{"formula": "chalcopyrite MgSiN₂", "case": "(110) facet, 4.9 Å slab", "xc": "TPSS", "electron affinity [eV]": 2.90}
{"formula": "CdHgSSe", "sg": "R3m", "case": "(11-20) surface, 8.5 Å film", "xc": "PBEsol", "electron affinity [eV]": 4.63}
{"formula": "GaInAs₂", "case": "slab cut parallel to the (100) plane, thickness ≈ 12 Å, indexed as {11-20} in the underlying hexagonal cell, N substituted for the outermost As", "xc": "PBEsol", "electron affinity [eV]": 4.32}
{"formula": "GaS", "sg": "R3̄m", "case": "2D sheet, number of layers: 1", "xc": "PBE+D3(BJ)", "electron affinity [eV]": 3.84}
{"formula": "AlInO₃", "sg": "R3c", "case": "(112̄0) facet, 5.2 Å slab", "xc": "PBEsol", "electron affinity [eV]": 4.83}
{"formula": "AlCl₃", "case": "2D sheet", "xc": "PBEsol", "electron affinity [eV]": 2.48}
{"formula": "low cristobalite (SiO₂)", "case": "(100) facet, 10.1 Å slab", "xc": "PBEsol", "electron affinity [eV]": 4.75, "experiment": "SiO2 (amorphous): electron affinity = 0.9 eV (300 K, approximate)"}
{"formula": "Bi₂O₂S", "sg": "I4/mmm", "case": "(100) facet, 7.6 Å slab", "xc": "HSE03", "electron affinity [eV]": 3.07}
{"formula": "AlGaInAs₃", "sg": "P3m1", "case": "(112̄0) facet, 6.2 Å slab", "xc": "HSE06@PBE", "electron affinity [eV]": 4.49}
{"formula": "phenacite-type Ge₃N₄", "case": "(0001) facet, 7.8 Å slab", "xc": "HSE06", "electron affinity [eV]": 4.95}
{"formula": "Sn₂GeSi", "sg": "R3m", "case": "(112̄0) facet, 6.4 Å thick hydrogen-passivated film", "xc": "PBEsol", "electron affinity [eV]": 3.48}
{"formula": "Si₃N₄", "case": "slab cut parallel to the (0001) plane, with a thickness of about 7 Å", "xc": "LDA", "electron affinity [eV]": 4.15}
{"formula": "HfSnSeS3", "case": "sheet", "xc": "SCAN", "electron affinity [eV]": 6.28}
{"formula": "AlAgS₂", "sg": "P3m1", "case": "(112̄0) facet, 15.7 Å slab", "xc": "PBE+D3", "electron affinity [eV]": 4.14}
{"formula": "GaBP₂", "sg": "P3m1", "case": "(112̄0) facet, 5.2 Å slab", "xc": "PBEsol", "electron affinity [eV]": 5.31}
{"formula": "WSeTe", "sg": "P6₃mc", "case": "2D sheet, 2L", "xc": "HSE06@PBE", "remark": "doubtful", "electron affinity [eV]": 2.91}